Calculated properties

formula; space group; case; method; remark; result; expt.
Er4Sb3; I-43d, No. 220; -; r2SCAN meta-GGA; -; "electron-phonon coupling parameter λep 0.56; relative contribution of the three lowest phonon branches to λ 16 %; SC transition temperature with 4f magnetism ignored 1.2 K; anisotropic superconducting Tc neglecting 4f magnetic moments 1.3 K; superconducting transition temperature from the McMillan equation without 4f moments 1.3 K; superconducting Tc^AD with 4f magnetism ignored 1.4 K"; -
RbTl(SO4)2; R32, No. 155; -; r2SCAN meta-GGA; -; "Kurtz–Perry effective second-harmonic generation coefficient dKP 1.84 pm/V; maximum SHG coefficient d for parallel pump and harmonic polarizations 2.67 pm/V; Miller's delta 0.273 pm/V"; -
beta-SbO2; -; -; HSE06 hybrid DFT; -; "electronic contribution to the dielectric constant 4.58; index of refraction (n) 2.14; linear birefringence 0.154; reflectance R (hν < Eg) 0.132; electronic polarizability αe 5.02 Å³ per formula unit"; SbO2 (cervantite, Pna21): refractive index 2 (at 589 nm)
O3-NaScO2; -; -; r2SCAN meta-GGA; -; constant-volume specific heat capacity at 298 K 0.797 kJ/(kg K); -
Li4Pt3Si; R32; -; HSE06+SOC; -; "thermoelectric power of the undoped crystal parallel to the a axis at 300 K 1 uV/K; thermoelectric power of the undoped crystal parallel to the a axis at 600 K 4 uV/K; thermoelectric power of the undoped crystal parallel to the a axis at 900 K 5 uV/K; intrinsic c-axis thermopower at 300 K 0 uV/K; intrinsic c-axis thermopower at 600 K 2 uV/K; intrinsic c-axis thermopower at 900 K 5 uV/K"; -
BaAgGaF6; P312, No. 149; holes in the valence band; r2SCAN+SOC; The holes are so heavy that they may hop rather than move in bands, which the calculation assumes; "maximum power factor divided by relaxation time at 300 K 2.2 ×10¹⁰ W/(m K² s); maximum power factor divided by relaxation time at 600 K 1.7 ×10¹⁰ W/(m K² s); maximum power factor divided by relaxation time at 900 K 1.3 ×10¹⁰ W/(m K² s)"; -
AgNb3O8; Ibam, No. 72; n-type conduction; HSE06+SOC; -; "absolute Seebeck coefficient S(T = 300 K) at doping level N = 1e+18 cm⁻³ -611 uV/K; absolute Seebeck coefficient S(T = 300 K) at doping level N = 1e+19 cm⁻³ -413 uV/K; absolute Seebeck coefficient S(T = 300 K) at doping level N = 1e+20 cm⁻³ -218 uV/K; absolute Seebeck coefficient S(T = 300 K) at doping level N = 1e+21 cm⁻³ -61 uV/K"; -
AgZn2AlSe4; I-42m, No. 121; holes in the valence band; HSE06+SOC; -; "maximum power factor divided by relaxation time at 300 K 9.1 ×10¹⁰ W/(m K² s); maximum power factor divided by relaxation time at 600 K 28 ×10¹⁰ W/(m K² s); maximum power factor divided by relaxation time at 900 K 43 ×10¹⁰ W/(m K² s)"; -